Computed values

Compound; Symmetry; System; Method; Remark; Result
clean Si0.5Ge0.5(100)-p(2×2) with buckled dimers; -; reaction PH2(tBu) → PH(tBu)* + H* (PH2(tBu) = (tert-butyl)phosphine), surface cell area 1.22 nm², p = 10 Pa; transition-state theory on optB88-vdW//r2SCAN+rVV10; "r2SCAN+rVV10 missed its lab check on sticking probabilities; a lower path may exist; one random arrangement of the alloy; the product can fall back, so it assumes a further step that takes 1 s"; "log10 of the net rate per site in s⁻¹ at 150 °C, ignoring competing reactions 1.8; log10 of the net rate per site in s⁻¹ at 250 °C, ignoring competing reactions 1.4; log10 of the net rate per site in s⁻¹ at 350 °C, ignoring competing reactions 0.2; log10 of the net rate per site in s⁻¹ at 450 °C, ignoring competing reactions -1.6"
amorphous InGaZnO4 (cooled at 3 K/ps); -; "O atom (bonded to 2 In and 1 Ga; 3.75 Å from the defect) at interstitial H (charge +1; as a hydroxyl; nearest metals Zn at 2.4 Å, Zn at 2.4 Å, In at 2.5 Å, Ga at 2.6 Å and Ga at 2.9 Å)"; r²SCAN; "such values missed their lab check; a learned potential made the glass; includes a lasting rearrangement of the glass; the sign means little, as η is near 1"; "¹⁷O quadrupole coupling constant (C_Q) -3.66 MHz; EFG asymmetry parameter η 0.90"
Ti-doped (11-22)[1-100] symmetric tilt grain boundary in hcp Ru; -; substituted for Ru, areal solute concentration 4.23 atoms/nm²; r²SCAN; -; "closest Ti-Ru approach 2.59 Å; titanium solute charge by Bader partitioning 1.46 e; increase in normal expansion over the pure, solute-free grain boundary 0.03 Å"
monoclinic GaAl7N8; #8; point defect Si_Al, ordered alloy, Wyckoff position 4b, coordinated by 4 N at an average distance of 1.89 Å; r²SCAN; this charge state isn't settled; "dNN(Si–N) at q = 0 1.72 Å; distance of the Si atom from the lattice site, charge 0 0.05 Å"
AlN(0001) with θ(NH2) = 0.75 and θ(NH3) = 0.25 per top-layer Al atom; -; trimethoxy(propyl)silane adsorbed, 1.00 nm² of surface per supercell; r2SCAN+rVV10; "not checked against measurements; the polar slab has an unscreened field"; molecular ΔE_ads (negative for binding) -0.82 eV
gas-phase reaction Ge(CF3)Cl3 → GeCl3 + CF3; -; -; a collision-limit estimate on ωB97M(2)//PBE0-D3(BJ); not checked against measurements; "maximum possible log10 k∞ at 200 °C, k∞ in s⁻¹ -12.5; maximum possible log10 k∞ at 300 °C, k∞ in s⁻¹ -6.9; maximum possible log10 k∞ at 400 °C, k∞ in s⁻¹ -3.0"
NiAl; Pm-3m; dissolved Ag, rich limits set by the pure elements or spontaneous vacancies, ignoring other compounds; PBEsol on r2SCAN geometries; the same calculation in r2SCAN missed its lab check; "equilibrium activation energy Q for diffusion via Al vacancies in the Ni-rich limit, measured from its lowest-energy site 3.01 eV; activation energy for Al-vacancy-mediated diffusion at equilibrium under Al-rich conditions, referenced to the most stable site 5.09 eV"
pristine Mo(110); -; one impact of a neutral 15 eV Ar atom, normal impact on a slab at 0 K, aimed 0.1 Å away from the topmost Mo, with a top Mo atom 0.10 Å off the incident axis and another Mo, 2.1 Å deep, 1.47 Å off it, signed depth from the topmost host atom, negative outward; r2SCAN molecular dynamics; one trajectory, not a mean; "distance from the projectile to the nearest atom at 1.3 fs 4.19 Å; distance from the projectile to the nearest atom at 8.9 fs 3.54 Å; distance from the projectile to the nearest atom at 16.6 fs 2.89 Å; distance from the projectile to the nearest atom at 24.3 fs 2.24 Å; distance from the projectile to the nearest atom at 35 fs 1.65 Å; distance from the projectile to the nearest atom at 55.1 fs 2.98 Å"
the reaction MoBr2* → MoBr* + Br* on Mo/N-terminated β-Mo2N(001); -; -; RPBE//rev-vdW-DF2; -; intrinsic activation energy of the surface step, from the adsorbed reactant 0.51 eV
hydroxylated (-111) surface of monoclinic HfO2 with 2.3 terminal and 2.3 bridging OH groups per nm²; -; "O atom (bonded to C, and to Hf of the surface; one of 2 alike) of intact adsorbed tricarbonyl(2,3-dimethylbutadiene)ruthenium, adsorbed at an areal density of 0.76/nm²"; r2SCAN ΔSCF on r2SCAN+rVV10 geometries; not checked against measurements; "core-level O 1s binding-energy shift (relative to O bonded to C in gaseous Ru(dmbd)(CO)3) 0.02 eV; initial-state part of the O 1s shift (relative to O bonded to C in gaseous Ru(dmbd)(CO)3) 1.07 eV; final-state (screening) part of the O 1s shift (relative to O bonded to C in gaseous Ru(dmbd)(CO)3) -1.05 eV"
gas-phase dissociation CH2OMe⁺ → HCHO + CH3⁺; -; parent molecule: methoxymethyl radical; ωB97M-V//ωB97X-D3(BJ); not checked against measurements; fragmentation energy at 0 K 3.18 eV
polar orthorhombic (Pca21) Hf0.5Zr0.5O2 with Gd on 12.5% of the cation sites and compensating vacancies on 3.12% of the O sites; -; (111) layer biaxially strained by -2%, one Hf14Zr14Gd4O62 quasirandom cell, no configurational averaging; r²SCAN; not checked against measurements; "cell parameter a 5.236 Å; b-axis length 5.073 Å; c-axis length 5.137 Å"